1. orthorhombic Ga2SSe2 in Imm2, -1% biaxial strain parallel to (001): r2SCAN unit-cell edge length a 3.796 angstrom, b 11.28 angstrom, c-axis length 5.601 angstrom, mass density 4.563 g/cm3, mean nearest-neighbour distance 2.301 angstrom, distance from sulfur to the closest atom in its first coordination shell 2.211 angstrom
2. beta-MoSi2 in P6222, +2.4% biaxial strain in the (10-10) plane, other dimensions held: B1WC calculated smallest direct gap 1.278 eV
3. rhombohedral LaAlO3 in R-3c, -3% biaxial strain parallel to (0001): PBEsol static dielectric constant κ 26; vs experiment: unstrained LaAlO3 (pseudocubic, R-3c): static permittivity = 24
4. L10 AuCu in P4/mmm, +1% uniaxial strain along [100]: LDA calculated band-gap energy 0.0 eV
5. rhombohedral LaCl2I in R-3m: r2SCAN+D3(BJ) (remark: doubtful) lowest optical-branch frequency at the BZ center (negative for an imaginary mode) 37.04 cm^-1
6. hexagonal Sc2AuZnSi2 in P-6m2, in the La2AuZnSi2 lattice: HSEsol DOS near EF (about ±0.2 eV) 0.447 states/eV per atom
7. rhombohedral BSe in R-3m, +1.6% biaxial strain parallel to (0001): DD-r2SCANH calculated band-gap energy 2.7 eV
8. tetragonal ordered Mg0.4Cd0.2Zn0.4Se in I-4m2: PBEsol lowest optical-branch frequency at the BZ center (negative for an imaginary mode) 40.40 cm^-1, orientationally averaged electronic relative permittivity εr,∞ 6.277, Tr(κL)/3 at 300 K 6.552 W m-1 K-1, lattice thermal conductivity perpendicular to the c axis at 300 K 7.744 W m-1 K-1, direction-averaged lattice contribution to the thermal conductivity at 300 K with every element isotopically pure 6.772 W m-1 K-1, polarization-averaged long-wavelength refractive index 2.505
9. Ag2PtF6 in R-3: r2SCAN cell volume per atom 14 Å^3/atom
10. tetragonal Ag3Cu in P4/mmm: MS0 DOS near EF (about ±0.2 eV) 0.270 states/eV per atom
11. CaGe2Si2 in P63/mmc: PBEsol mass density 4.038 g/cm3, mean nearest-neighbour distance 2.565 angstrom, unit-cell edge length a 4.440 angstrom, c-axis length 11.63 angstrom, avg. NN distance at the Ge site (4 neighbors) 2.537 angstrom
12. ullmannite-type IrBiTe: SCAN calculated band-gap energy 0.5 eV
13. cubic K2LiTlCl6 in Fm-3m: HSEsol+SOC calculated smallest direct gap 2.817 eV
14. AlSb in P63/mmc, +2% biaxial strain in the (0001) plane: MACE-MPA-0 (machine-learned potential) strain energy Es 2.747 meV atom⁻¹, mean in-plane normal stress in the tension-positive convention 0.905 GPa
15. NiAs-type TiS, -0.8% biaxial strain parallel to (10-10): HISS Fermi velocity averaged over the Fermi surface 3.596 10⁵ m/s, strain energy Es 0.205 meV atom⁻¹, mean in-plane normal stress in the tension-positive convention -1.447 GPa
16. Na3PSe4 in Pmn21: PET-MAD-S 1.6 (machine-learned potential) cell volume per atom 30 Å^3/atom